Formula & Symmetry & Case & Functional & Plasma frequency ωp of the free electrons [eV] & experiment \\
\hline
ScHf2N3 & C2/m & - & r2SCAN, from the optical spectrum & 6.97 & - \\
lanthanum nickel copper antimonide La2Ni4CuSb3 & P-4m2, #115 & - & r2SCAN, from the optical spectrum & 3.17 & - \\
NbPSe & Immm, #71 & wavelength: 555, thickness: 200 & PBEsol, from the optical spectrum & 3.26 & - \\
erbium ruthenium carbide Er3RuC4 & Immm, #71 & - & r2SCAN, from the optical spectrum & 3.36 & - \\
Ba5Ir6O18 & Im-3 & - & r2SCAN, from the optical spectrum & 0.65 & - \\
intermetallic Fe2MnAl & I4/mmm, #139 & - & r2SCAN, from the optical spectrum & 2.37 & - \\
intermetallic SrNiIn4 & Cmcm, #63 & - & r2SCAN, from the optical spectrum & 4.95 & - \\
intermetallic Ti4CoAg & P4/mmm, #123 & - & r2SCAN, from the optical spectrum & 3.33 & - \\
intermetallic NaZn2Al4 & Cmmm, #65 & - & r2SCAN, from the optical spectrum & 7.00 & - \\
intermetallic Mg2Pd3In3 & R-3m, #166 & - & r2SCAN, from the optical spectrum & 6.35 & - \\
eta-carbide-type Zr4Pd2O & - & - & r2SCAN, from the optical spectrum & 1.81 & - \\
intermetallic MnGa4 & Im-3m, #229 & - & r2SCAN, from the optical spectrum & 4.11 & - \\
potassium barium silver telluride KBaAg2Te4 & I4mm, #107 & - & r2SCAN+rVV10, from the optical spectrum & 4.46 & - \\
La4Al3O10 & I4/mmm & - & r2SCAN+rVV10, from the optical spectrum & 1.62 & - \\
platinum silicide Pt2Si & I4/mmm, #139 & wavelength: 633, thickness: 10 & PBEsol, from the optical spectrum & 7.26 & - \\
Heusler Co2MnGe & - & - & r2SCAN, from the optical spectrum & 4.89 & - \\
Y4Ir7Ge6 & Im-3m & - & r2SCAN, from the optical spectrum & 2.52 & - \\
titanium nickel carbide Ti4NiC2 & Cmcm, #63 & - & r2SCAN, from the optical spectrum & 3.15 & - \\
Mg5Ag2 & Ibam & - & r2SCAN, from the optical spectrum & 6.66 & - \\
Y3Co2B2N3 & I4/mmm, #139 & - & r2SCAN, from the optical spectrum & 2.47 & - \\
iron aluminum silicide Fe5AlSi4 & P4/mmm, #123 & - & r2SCAN, from the optical spectrum & 4.09 & - \\
FeSiB & C2/m, #12 & - & r2SCAN, from the optical spectrum & 1.70 & - \\
intermetallic V3Sn & Cmcm, #63 & - & r2SCAN, from the optical spectrum & 2.87 & - \\
intermetallic YCu2Sn2 & P4/nmm, #129 & - & r2SCAN, from the optical spectrum & 4.81 & - \\
Ta13W3 & Amm2 & - & r2SCAN+rVV10, from the optical spectrum & 7.43 & - \\
fluorite-type CoSi2 & Fm-3m & wavelength: 633, thickness: 10 & PBEsol, from the optical spectrum & 6.46 & plasma energy 5.8 eV (optical) \\
zirconium zinc oxide Zr4Zn2O & C2/m, #12 & - & r2SCAN, from the optical spectrum & 3.64 & - \\
intermetallic Cu5Au & Cmmm, #65 & wavelength: 1550, thickness: 10 & r2SCAN, from the optical spectrum & 8.19 & - \\
intermetallic SrNiSn2 & Cmcm, #63 & - & r2SCAN+rVV10, from the optical spectrum & 4.43 & - \\
intermetallic MoNi8 & I4/mmm, #139 & - & r2SCAN, from the optical spectrum & 3.83 & - \\
intermetallic NbW & Cmmm, #65 & - & r2SCAN, from the optical spectrum & 8.05 & - \\
intermetallic ZrTiCo & Imma, #74 & - & r2SCAN, from the optical spectrum & 3.21 & - \\